DFT results

- Mo [Im-3m], Mn-O pair (Mn on Mo's site and interstitial O), 108-site supercell, 3.90 Å apart, sharing 1 host neighbour, O beside 6 Mo: RPBE on rescaled r2SCAN geometries (remark: not checked against measurements; the functionals find different magnetic states) binding energy (positive for attraction) 0.011 eV